| Compound | Space group | System | Functional | Remark | Result |
|---|---|---|---|---|---|
| TaCo | Pm-3m, No. 221 | - | WC | not the ground state | net moment 0.84 μB per atom |
| PdIn2Br4Cl2 | I4/mmm, No. 139 | - | PET-OMAD-S (machine-learned potential) | without LO-TO splitting | top optical phonon 340 cm⁻¹ |
| RuCo4 | I4/m, No. 87 | - | PBEsol | - | density 10.42 g/cm³; mean distance to the nearest neighbour 2.455 Å; lattice constant a 5.544 Å; lattice constant c 3.492 Å; mean distance from the Ru site to its 12 nearest neighbours 2.481 Å |
| Er2CF2 | P-3m1, No. 164 | - | SevenNet-0 (machine-learned potential) | doubtful: it relaxed to a cell whose proportions differ from the given one's by over 8% | lowest optical phonon at the zone centre (negative if imaginary) 78.90 cm⁻¹ |
| SnGeO4 | I-4m2 | - | SevenNet-l3i5+D3(BJ) (machine-learned potential) | - | energy of formation -1.60 eV per atom |
| YZr4Mn5 | P4/mmm | - | PET-OMat-S (machine-learned potential) | - | shear modulus (Hill average) 37.50 GPa; Young's modulus (Hill average) 101.8 GPa; elastic constant C11 187.3 GPa; elastic constant C12 75.40 GPa; elastic constant C13 86.44 GPa; elastic constant C33 199.9 GPa |
| vanadium(IV) telluride | R3m, No. 160 | at p = 1.5 GPa | HSE06+D3(BJ) | - | net moment 0.34 μB per atom |
| Fe5Si | P4/mmm, No. 123 | - | LDA | doubtful: it includes the strain energy of another functional's geometry | energy of formation -0.13 eV per atom |